Simulation summary

The point defect Cu_{Ag} in AgP3O8 (space group C2/m) (1 in 4) was studied in vdW-DF3-opt2 (remark: doubtful: it includes the strain energy of another functional's geometry), where its substitution energy equals 0.18 eV. NaGeSb (space group P63mc) was studied in DFT-PBEsol, where its lattice constant a equals 4.036 Å, its lattice constant c equals 11.65 Å, its density equals 4.393 g/cm³, its mean distance to the nearest neighbour equals 2.845 Å and its shortest distance between two atoms equals 2.697 Å. Within r2SCAN+SOC, a neutral Yb-on-Zn antisite (site 1 of 3) in YbZn11 (space group I41/amd) (24-atom cell, Yb-rich) (remark: doubtful: it includes the strain energy of another functional's geometry) is found to have a defect formation energy of -0.10 eV. Within DFT-PBEsol, the (110) face of RbAuSeS2 (space group C2/c) (10.9 Å film) is found to have a surface energy of 0.17 J/m². ordered Mg0.375Cd0.25Zn0.375S (space group Pm) was studied in SCAN+rVV10, where its calculated widest gap near the Fermi level equals 2.279 eV and its calculated gap between filled and empty levels equals 2.279 eV. Within DFT (LDA), the neutral point defect Va_{As} (site 1 of 4) in ordered Ga0.6Al0.4P0.2As0.8 (space group P1) (30-atom cell) (remark: doubtful) is found to have a net spin moment of the cell of 0.136 μB and a largest spin moment on one atom of 0.036 μB. Sr2GaNbO6 (space group I4/m) was studied in DFT-r2SCAN (remark: doubtful), where its hole mass (harmonic mean over directions) equals 1.422 m_e. ScAgSe2 (space group P-3m1) was studied in DFT-HSE06, where its calculated widest gap near the Fermi level equals 1.534 eV and its calculated gap between filled and empty levels equals 1.534 eV. Within PET-OMat-S (machine-learned potential), Mn3Al2B2 (space group Cmmm) is found to have a shear modulus (Hill average) of 93.84 GPa, a Young's modulus (Hill average) of 232.8 GPa, a Poisson's ratio (Hill average) of 0.240, a longitudinal speed of sound in a polycrystal of 7.000 km/s, a transverse speed of sound in a polycrystal of 4.092 km/s and an elastic Debye temperature of 623.5 K. Within DFT-PBEsol, the (100) surface of MgZr2Sn (space group I4/mmm) (4.3 Å film) is found to have a surface energy of 1.44 J/m². The (311) face of L12 Pd3Sn (6.0 Å film) was studied in DFT-r2SCAN, where its surface energy equals 1.50 J/m². Within DFT-r2SCAN, CaPt4Al6 (space group P-6m2) is found to have a lattice constant a of 7.279 Å and a lattice constant c of 4.010 Å. Within DFT-HSE06, Rb2KAu3Bi2 (space group R-3m) is found to have a calculated widest gap near the Fermi level of 1.482 eV and a calculated gap between filled and empty levels of 1.482 eV. The point defect Sn_{W} in inverse trirutile WV2O6 (1 in 4) was studied in DFT-PBEsol, where its density of states within about 0.4 eV of the Fermi level equals 0.532 states/eV per atom, its spin polarisation near the Fermi level equals 61.85 %, its net spin moment of the cell equals 13.61 μB and its largest spin moment on one atom equals 1.301 μB. Sn substituting for Sb (3-fold site) in Ra3Mg2Sb4 (space group C2/m) (1 in 16) was studied in DFT-HSE06, where its substitution energy equals 1.88 eV. The point defect Bi_{Ta} in TiTaMoRu (space group F-43m) (1 in 8) was studied in DFT-PBEsol, where its substitution energy equals 2.18 eV.